Computed values

When B2CdO4 (Cccm) (+1.6% uniaxial deformation along [100], cell otherwise fixed) is calculated with PBEsol, the εs is 11.7.
When BeZn4S5 (beryllium zinc sulfide) (I-4m2) (biaxially strained by -1.2% in the (001) plane) is calculated with r2SCAN, the εs is 8.3.